Simulation summary

PtBiSb (R3), -0.5% biaxial strain in the (0001) plane; GGA-PBE; theoretical electronic band gap: 0.0 eV
CaPd₂As₂ (I4/mmm), -4.5% biaxial strain in the (001) plane, other dimensions held; GGA-PBEsol; electronic density of states near the Fermi level (within about 0.2 eV): 0.366 states/eV per atom; strain energy: 55.92 meV atom⁻¹; average of the two in-plane principal stresses (tension taken as positive): -11.87 GPa
WAl3N2 (Imm2); r2SCAN meta-GGA; electronic density of states near the Fermi level (within about 0.2 eV): 0.395 states/eV per atom
NbTaN2 (P-3m1); PET-OMat-S (machine-learned potential); B0: 310 GPa
NbW₃S₈, 2D form, +1.2% uniaxial strain along a shortest lattice vector; r2SCAN meta-GGA; work function φ: 5.9 eV
Sn2Si3Ge5 (I-4m2), -1.2% biaxial strain in the (001) plane; GGA-PBEsol; a: 4.022 angstrom; c-axis length: 29.13 angstrom; D_calc: 4.827 g/cc; ⟨dNN⟩: 2.450 angstrom; shortest Si–neighbor distance in the first coordination shell: 2.414 angstrom; longest Si bond length in the first coordination shell: 2.425 angstrom
tungsten diarsenide (P6₂22); r2SCAN meta-GGA; volume: 16 A^3/atom
Co3Ni2Si10 (C2/m), -1% uniaxial strain along [100]; GFN1-xTB (tight binding); strain energy: 0.531 meV atom⁻¹; σ_uniaxial (tensile > 0): -1.293 GPa
Al₂NP (R3m), +1.2% biaxial strain in the (0001) plane; PET-OMat-S+D3(BJ) (machine-learned potential); volume: 15 A^3/atom
Ni₄CuAl₅ (P4/m); SevenNet-0 (machine-learned potential); frequency of the lowest Γ-point optical mode (negative values denote imaginary frequencies): 70.59 cm^-1
Cs₅RbBr₆ (P2/m); GGA-PBE; average distance from the Br site to the atoms in its nearest-neighbour shell: 3.967 angstrom
YCu₂GaO₄ (P3̄m1); GW (G₀W₀@PBE); theoretical Eg^dir: 2.212 eV